Q: What does rev-vdW-DF2 give for the band of the Si-Cl stretch of Cl bonded to Si (one mode per cell) at the reacting site after the step Si-H* + HfCl4 → Si-Cl* + HfHCl3 on Si(100)-(2×1)-H phase with all dimers doubly occupied as H–Si–Si–H (cell covering 1.2 square nanometres) (remark: the product may have lower forms)?
A: The harmonic vibrational wavenumber ν̃ is 501 cm⁻¹.

Task: estimate the r2SCAN+rVV10//rev-vdW-DF2 result for HCOOH* → HCO* + OH* on CH2CHCH2/Rh(211) (CH2CHCH2 precoverage = 2.8 nm⁻²) (1.07 nm² of surface per periodic cell) (remark: not checked against measurements; an adsorbed state may be short-lived; the slab's lower magnetic state isn't used).
Answer: reaction energy for separately adsorbed reactants and products -0.55 eV

Q: What does HSE06 give for the vacancy–C complex (V_B–C_N) in c-BN (charge 0, spin 1, about C3v symmetry, nucleus: B with 4 N at 1.56 Å, 2.89 Å from the atom with the most spin, mean of 3 alike) (remark: in a test radical the isotropic part was over 25% off the all-electron value)?
A: The isotropic hyperfine parameter a for ¹¹B is -1.07 MHz and the axial part b of the boron-11 hyperfine tensor (where A∥ = a + 2b) is 0.40 MHz.

Task: estimate the G0W0@ωB97X-D3(BJ)//ωB97X-D3(BJ) result for gaseous RhCp(vtms) (name: (cyclopentadienyl)(vinyltrimethylsilane)rhodium) (remark: not checked against measurements).
Answer: binding energy of occupied level 19, counted from the highest, with levels of like energy grouped 17.6 eV, binding energy of occupied level 20, counted from the highest, with levels of like energy grouped 18.0 eV, binding energy of occupied level 21, counted from the highest, with levels of like energy grouped 18.5 eV, binding energy of occupied level 22, counted from the highest, with levels of like energy grouped 21.9 eV, binding energy of occupied level 23, counted from the highest, with levels of like energy grouped 22.5 eV and binding energy of occupied level 24, counted from the highest, with levels of like energy grouped 22.6 eV